Calculations on the hexagonal IrMn3 (20-21) surface in P63/mmc, hexagonal with r2SCAN meta-GGA yield an electron work function of 4.3 eV.

With r2SCAN meta-GGA, we obtain for the cubic ZnNi6La12 (100) surface in Im-3, cubic (nonmagnetic calculation) an electron work function of 2.9 eV.

Calculations on the monoclinic Ti2CoS4 (31-1) surface in C2/m, monoclinic with r2SCAN meta-GGA yield an electron work function of 4.9 eV.

Calculations on the orthorhombic Y3GeSe2 (105) surface in Immm, orthorhombic with r2SCAN meta-GGA yield an electron work function of 2.9 eV.

With r2SCAN meta-GGA, we obtain for the (331) surface of Fe2Cd in Fd-3m an electron work function of 4.0 eV.

Calculations on the cubic Ru2TaTi (110) surface in Fm-3m, cubic with r2SCAN meta-GGA yield an electron work function of 4.6 eV.

Calculations on the (112) surface of Nb4FeP in I422 with r2SCAN meta-GGA yield an electron work function of 3.9 eV.

Calculations on the hexagonal PtV2C (10-12) surface in P63/mmc, hexagonal with r2SCAN meta-GGA yield an electron work function of 4.0 eV.